{"compound": "gaseous TaO2(OH)", "system": "name: hydroxodioxotantalum", "method": "binary-encounter-Bethe (BEB) theory on G0W0 levels//ωB97X-D3(BJ)", "remark": "not checked against measurements", "k_ion (Maxwellian electrons, k_BT = 2 eV) [m³/s]": 1.9e-16, "k_ion (Maxwellian electrons, k_BT = 3 eV) [m³/s]": 1.8e-15, "k_ion (Maxwellian electrons, k_BT = 5 eV) [m³/s]": 1.2e-14, "k_ion (Maxwellian electrons, k_BT = 10 eV) [m³/s]": 6.6e-14}
{"compound": "gaseous PH2(CF3)", "system": "name: (trifluoromethyl)phosphine", "method": "binary-encounter-Bethe (BEB) theory on G0W0 levels//ωB97X-D3(BJ)", "remark": "not checked against measurements", "k_ion (Maxwellian electrons, k_BT = 2 eV) [m³/s]": 8.5e-17, "k_ion (Maxwellian electrons, k_BT = 3 eV) [m³/s]": 8.9e-16, "k_ion (Maxwellian electrons, k_BT = 5 eV) [m³/s]": 7.3e-15, "k_ion (Maxwellian electrons, k_BT = 10 eV) [m³/s]": 4.6e-14}
{"compound": "gaseous VO2Br", "system": "name: bromodioxovanadium", "method": "binary-encounter-Bethe (BEB) theory on G0W0 levels//ωB97X-D3(BJ)", "remark": "not checked against measurements", "k_ion (Maxwellian electrons, k_BT = 2 eV) [m³/s]": 1.8e-16, "k_ion (Maxwellian electrons, k_BT = 3 eV) [m³/s]": 1.8e-15, "k_ion (Maxwellian electrons, k_BT = 5 eV) [m³/s]": 1.3e-14, "k_ion (Maxwellian electrons, k_BT = 10 eV) [m³/s]": 6.9e-14}
{"compound": "gaseous SeMe(OtBu)", "system": "name: (tert-butoxo)(methyl)selenium", "method": "binary-encounter-Bethe (BEB) theory on Hartree-Fock orbitals with an ωB97M-V threshold", "remark": "not checked against measurements", "k_ion (Maxwellian electrons, k_BT = 2 eV) [m³/s]": 6.2e-16, "k_ion (Maxwellian electrons, k_BT = 3 eV) [m³/s]": 4.2e-15, "k_ion (Maxwellian electrons, k_BT = 5 eV) [m³/s]": 2.5e-14, "k_ion (Maxwellian electrons, k_BT = 10 eV) [m³/s]": 1.3e-13}
{"compound": "gaseous InHCl", "system": "name: chlorohydridoindium", "method": "binary-encounter-Bethe (BEB) theory on G0W0 levels//ωB97X-D3(BJ)", "remark": "not checked against measurements", "k_ion (Maxwellian electrons, k_BT = 2 eV) [m³/s]": 3.7e-16, "k_ion (Maxwellian electrons, k_BT = 3 eV) [m³/s]": 2.6e-15, "k_ion (Maxwellian electrons, k_BT = 5 eV) [m³/s]": 1.5e-14, "k_ion (Maxwellian electrons, k_BT = 10 eV) [m³/s]": 6.9e-14}
{"compound": "gaseous MnCl(CO)5", "system": "name: pentacarbonylchloromanganese", "method": "binary-encounter-Bethe (BEB) theory on G0W0 levels//ωB97X-D3(BJ)", "remark": "not checked against measurements", "k_ion (Maxwellian electrons, k_BT = 2 eV) [m³/s]": 5.1e-16, "k_ion (Maxwellian electrons, k_BT = 3 eV) [m³/s]": 3.7e-15, "k_ion (Maxwellian electrons, k_BT = 5 eV) [m³/s]": 2.3e-14, "k_ion (Maxwellian electrons, k_BT = 10 eV) [m³/s]": 1.3e-13}
{"compound": "gaseous AsCl2Br", "system": "name: bromodichloroarsine", "method": "binary-encounter-Bethe (BEB) theory on G0W0 levels//ωB97X-D3(BJ)", "remark": "not checked against measurements", "k_ion (Maxwellian electrons, k_BT = 2 eV) [m³/s]": 3.5e-16, "k_ion (Maxwellian electrons, k_BT = 3 eV) [m³/s]": 3.2e-15, "k_ion (Maxwellian electrons, k_BT = 5 eV) [m³/s]": 2.2e-14, "k_ion (Maxwellian electrons, k_BT = 10 eV) [m³/s]": 1.1e-13}
{"compound": "gaseous SeOBr", "system": "name: bromooxoselenium", "method": "binary-encounter-Bethe (BEB) theory on G0W0 levels//ωB97X-D3(BJ)", "remark": "not checked against measurements", "k_ion (Maxwellian electrons, k_BT = 2 eV) [m³/s]": 2.5e-16, "k_ion (Maxwellian electrons, k_BT = 3 eV) [m³/s]": 2.1e-15, "k_ion (Maxwellian electrons, k_BT = 5 eV) [m³/s]": 1.4e-14, "k_ion (Maxwellian electrons, k_BT = 10 eV) [m³/s]": 6.9e-14}